Computed values

r²SCAN+SOC run on tetragonal Cr3FeAl2 (P4mm) finished: orbital moments (spins along c, Fe) = 0.049 μB, orbital moments (spins along a, Fe) = 0.056 μB
r²SCAN+SOC run on tetragonal Hf2TaFe (P4/mmm) finished: orbital moments (spins along c, Hf) = -0.020 μB, orbital moments (spins along c, Ta) = -0.020 μB, orbital moments (spins along a, Hf) = -0.023 μB, orbital moments (spins along a, Ta) = -0.012 μB, orbital moments (spins along a, Fe) = 0.026 μB
r²SCAN+SOC run on monoclinic KBaRhO3 (C2/m) finished: orbital moments (spins along [0 −0.02 1], Rh) = 0.027 μB
r²SCAN+SOC run on Rh2O3(II)-type Fe2O3 (Pbcn) finished: orbital moments (spins along a, Fe) = 0.017 μB, orbital moments (spins along c, Fe) = 0.018 μB
r²SCAN+SOC run on hexagonal Ti6FeP2 (P-62m) finished: orbital moments (spins along [210], Fe) = 0.008 μB
r²SCAN+SOC run on orthorhombic CrRu3P2 (Pmc2_1) finished: orbital moments (spins along a, Cr) = 0.018 μB, orbital moments (spins along b, Cr) = 0.007 μB
r²SCAN+SOC run on tetragonal CrNi14As (P4/mmm) finished: orbital moments (spins along c, Cr) = 0.004 μB, orbital moments (spins along a, Cr) = 0.009 μB
r²SCAN+SOC run on tetragonal Ti3MnRu2 (P4/mmm) finished: orbital moments (spins along c, Mn) = 0.011 μB, orbital moments (spins along a, Mn) = 0.013 μB
r²SCAN+SOC run on trigonal Sr3Mn2Cu2Sb4 (P-3m1) finished: orbital moments (spins along c, Mn) = 0.010 μB, orbital moments (spins along a, Mn) = 0.029 μB
r²SCAN+SOC run on MnNiRhPt (Pmmm) finished: orbital moments (spins along b, Mn) = 0.033 μB, orbital moments (spins along b, Ni) = 0.048 μB, orbital moments (spins along b, Rh) = 0.031 μB, orbital moments (spins along b, Pt) = 0.049 μB, orbital moments (spins along a, Mn) = 0.026 μB
r²SCAN+SOC run on hexagonal Ti3Mn3SiAs2 (P-62m) finished: orbital moments (spins along c, Ti) = -0.014 μB, orbital moments (spins along c, Mn) = 0.017 μB, orbital moments (spins along c, Si) = 0.000 μB, orbital moments (spins along a, Mn) = 0.017 μB, orbital moments (spins along a, Si) = -0.002 μB
r²SCAN+SOC run on hexagonal Hf3Zr3MnSb2 (P-62m) finished: orbital moments (spins along c, Hf) = -0.014 μB, orbital moments (spins along c, Mn) = -0.042 μB, orbital moments (spins along b, Hf) = -0.010 μB, orbital moments (spins along b, Zr) = 0.004 μB, orbital moments (spins along b, Mn) = -0.043 μB